First-principles data

| compound | symmetry | case | method | remark | energy barrier E<sub>b</sub> [eV] |
|---|---|---|---|---|---|
| Ru | #194 | impurity-diffusion jump of one tungsten atom into a neighboring ruthenium vacancy, jump vector (0.33, 0.67, 0.5) in fractional coordinates, jump length 2.64 Å | GGA-PBEsol | not checked against measurements | 1.86 |